First-principles data

Ta2O5 (tantalum(V) oxide) (space group No. 65), (010) surface plane, 13.0 Å film by DFT (PBEsol) → E_surf 0.74 J m⁻²
AlGaP2 (space group P3m1), (11-20) surface, 3.9 Å film by PET-OMAD-S (machine-learned potential) → E_surf 0.77 J m⁻²
Pt2GeSi (space group Pmma), (100) surface, 9.9 Å film by DFT-LDA (remark: doubtful: it includes the strain energy of another functional's geometry) → E_surf 1.08 J m⁻²
Mo1 N2 Ti1 (10-10) surface (space group No. 164), 12.2 Å film by DFT (PBEsol) (remark: doubtful: it includes the strain energy of another functional's geometry) → E_surf 2.29 J m⁻²
Al2AsSb (space group P3m1), (11-20) surface, 8.4 Å film by r2SCAN meta-GGA → E_surf 0.59 J m⁻²
Al1 In3 N4 (11-20) surface (space group No. 156), 5.1 Å film by DFT (PBE) (remark: doubtful: it includes the strain energy of another functional's geometry) → E_surf 1.32 J m⁻²
CrSi2-type tantalum digermanide (0001) surface, 4.5 Å film by DFT (PBEsol) → E_surf 1.82 J m⁻²
La1 Ni1 Si1 (110) surface (space group No. 109), 7.3 Å film by DFT (PBEsol) (remark: doubtful: it includes the strain energy of another functional's geometry) → E_surf 1.33 J m⁻²
Ga6P3Sb2As (space group C2), (100) surface, 12.3 Å film by DFT (PBE) → E_surf 0.49 J m⁻²
Co1 Ni1 Si4 (101) surface (space group No. 123), 12.3 Å film by PBE+rVV10L (remark: doubtful: it includes the strain energy of another functional's geometry) → E_surf 1.60 J m⁻²
AgP2 (silver diphosphide) (space group No. 14), (001) surface plane, 3.6 Å film by PET-OMAD-S (machine-learned potential) → E_surf 0.82 J m⁻²
orthorhombic Ni3Sn2 (001) surface, 12.3 Å film by DFT (PBE) → E_surf 1.11 J m⁻²
Ge1 Mo1 Si1 (001) surface (space group No. 63), 4.6 Å film by optB88-vdW (remark: doubtful: it includes the strain energy of another functional's geometry) → E_surf 1.91 J m⁻²
In2BiTe3 (space group P-3m1), (10-10) surface, 11.5 Å film by MACE-MPA-0 (machine-learned potential) → E_surf 0.21 J m⁻²
MgZnO2 (space group P3m1), (11-20) surface, 4.9 Å film by rigid-ion Morse (force field) → E_surf 1.27 J m⁻²
NbSeBr (space group F-43m), (001) surface, 10.3 Å film by DFT (PBEsol) → E_surf 0.24 J m⁻²
Ag1 Al1 Ni1 (110) surface (space group No. 107), 6.4 Å film by DFT (PBE) → E_surf 1.18 J m⁻²
Mo2 Ta1 W1 (010) surface (space group No. 35), 6.8 Å film by SevenNet-0 (machine-learned potential) → E_surf 2.85 J m⁻²
scheelite-type yttrium vanadate (001) surface, 11.1 Å film by r2SCAN meta-GGA → E_surf 0.84 J m⁻²
BaSi2 (barium silicide) (space group No. 191), (11-20) surface plane, 16.4 Å film by DFT (PBEsol) → E_surf 0.49 J m⁻²
Ge1 Hf1 Si1 Zr1 (100) surface (space group No. 31), 3.8 Å film by DFT (PBE) (remark: doubtful: it includes the strain energy of another functional's geometry) → E_surf 1.69 J m⁻²
Na3YCl6 (sodium yttrium chloride) (space group No. 148), (11-20) surface plane, 7.0 Å film by PET-MAD-S 1.6 (machine-learned potential) → E_surf 0.30 J m⁻²
rock-salt barium sulphide (110) surface, 13.7 Å film by DFT (PBE) → E_surf 0.65 J m⁻²
Mg2SSe (space group P4/mmm), (110) surface, 13.3 Å film by SevenNet-l3i5 (machine-learned potential) → E_surf 0.29 J m⁻²
Ge1 Ni1 Pt1 Si1 (010) surface (space group No. 26), 11.8 Å film by DFT (PBEsol) → E_surf 1.98 J m⁻²
rutile GeO2 (space group P42/mnm), (001) surface, 7.2 Å film by PW91 (remark: doubtful: it includes the strain energy of another functional's geometry) → E_surf 1.98 J m⁻²
Si2 Ti1 Zr1 (100) surface (space group No. 31), 3.7 Å film by PET-OMat-S (machine-learned potential) → E_surf 1.85 J m⁻²
HfO2 (hafnium dioxide) (space group No. 137), (100) surface plane, 3.6 Å film by revPBE (remark: doubtful: it includes the strain energy of another functional's geometry) → E_surf 0.77 J m⁻²
Mo2 W1 (100) surface (space group No. 69), 4.7 Å film by DFT (PBE) (remark: doubtful: it includes the strain energy of another functional's geometry) → E_surf 3.59 J m⁻²
LiAlSi (space group P4/nmm), (001) surface, 19.9 Å film by MACE-MPA-0 (machine-learned potential) → E_surf 0.45 J m⁻²
Mg4CdS5 (space group R3m), (11-20) surface, 8.1 Å film by revTPSS (remark: doubtful: it includes the strain energy of another functional's geometry) → E_surf 0.54 J m⁻²
Hf1 N4 Ti2 Zr1 (100) surface (space group No. 139), 8.8 Å film by DFT (PBE) (remark: doubtful: it includes the strain energy of another functional's geometry) → E_surf 1.35 J m⁻²